First-principles data

Task: estimate the r2SCAN meta-GGA result for an O atom (bonded to 2 In and 1 Ga; 3.01 Å from the defect) at interstitial H (charge -1; as H on metal; nearest metals In at 1.8 Å, Zn at 2.0 Å, Ga at 2.9 Å, Ga at 3.0 Å and Ga at 3.2 Å) in amorphous InGaZnO4 (remark: not checked against measurements; a learned potential made the glass; usually not the lowest form at this charge; includes a lasting rearrangement of the glass; without the cell's charged background, about 0.2 eV higher per unit of positive charge; with the core hole its sign may differ).
Answer: initial-state O 1s binding-energy shift (relative to its element's mean in the defect-free film) -0.48 eV and initial-state O 1s binding-energy shift (relative to the same atom without the defect) 0.02 eV